First-principles data

Calculations on Mg₅SiAs₂ (space group I4̄m2) with r²SCAN+rVV10 yield a net magnetic moment μ of 0.00 μB per atom.
Calculations on SnBa (space group Cmcm) with r²SCAN+rVV10 yield a ρ of 5.43 g cm⁻³, an energy above the convex hull of competing phases of -54 meV per atom, a cohesion energy of 3.72 eV/atom and an electronic DOS g(E_F) of 0.26 per eV per atom.
Calculations on H₂IBrO₂ (space group P1̄) with r²SCAN+D4 yield an average volume per atom of 18.9 Å³ per atom.
With r²SCAN, we obtain for La10Ni2Sb5 (space group Amm2) (no spin) a heat of formation of -0.91 eV/atom.
With r²SCAN+U+rVV10, we obtain for W₂Br₃Cl₃ (space group Pmmn) a heat of formation of -0.84 eV/atom.
Calculations on NiTeS (space group C2/m) with r²SCAN yield an average volume per atom of 19.4 Å³ per atom.
With r²SCAN, we obtain for GaV₄C₃ (space group P6₃/mmc) a heat of formation of -0.60 eV/atom.
With r²SCAN+rVV10, we obtain for SnZn₂PbO₆ (space group R3) a ρ of 7.86 g cm⁻³, an energy above the convex hull of competing phases of 42 meV per atom and a cohesion energy of 4.22 eV/atom.
Calculations on AgTl₂LiTe₂ (space group P4̄m2) (gap: HSE06, wavelength: 589, thickness: 500) with r²SCAN+rVV10 with independent particles and HSE06's gap yield an IPA optical dielectric constant of 10.97.
Calculations on ZnCdGd (space group P6₃/mmc) with r²SCAN yield a ρ of 8.24 g cm⁻³, a cohesion energy of 2.54 eV/atom and an electronic DOS g(E_F) of 0.644 per eV per atom.
Calculations on MnRuCl6 (space group C2/c) with r²SCAN+rVV10 yield an average volume per atom of 22.7 Å³ per atom.
With r²SCAN, we obtain for Fe4SiP (space group P-6) a heat of formation of -0.26 eV/atom.
Calculations on Mn₂Gd₂I (space group Cmcm) with r²SCAN+rVV10 yield a net magnetic moment μ of 0.00 μB per atom.
Calculations on Zr₃Te₄S (space group R3̄m) with r²SCAN yield an average volume per atom of 28.2 Å³ per atom.
With HSEsol, we obtain for BiLiSe₂ (space group Fd3̄m) a calculated band gap of 2.03 eV.
With r²SCAN, we obtain for CuMnAsS (space group Cmcm) a highest magnetic moment on any atom of 3.99 μB, a magnetisation μ_0M of 0.00 T and an E(lowest non-FM order) − E(FM) of -105 meV per magnetic atom.